- Mo (110), bare, reaction MoCl5 → MoCl4* + Cl* at a full inhibitor layer of 1,2,4-triazole (bound by triazole → C2H3N3*; 2.6 per nm²), in-plane cell area 1.54 nm²: rev-vdW-DF2//r2SCAN+rVV10 (remark: not checked against measurements) reaction energy to the adsorbed products, relative to the separated reactants -3.41 eV
- surface step Rh(PF₃)(ads) → Rh(ads) + PF₃(ads) on RhAl(110) with mixed Al/Rh termination: rev-vdW-DF2 (remark: this method puts whole depositions too far uphill) reaction energy for separately adsorbed reactants and products 0.05 eV
- the reaction HCN* → CN* + H* on Ru(0001): rev-vdW-DF2 (remark: not checked against measurements) reaction energy for separately adsorbed reactants and products -0.10 eV
- reaction H2* + Cl* → HCl* + H* on Si-terminated TiSi(210) (axes b < c < a): r2SCAN+rVV10//rev-vdW-DF2 (remark: not checked against measurements) reaction energy for separately adsorbed reactants and products 1.12 eV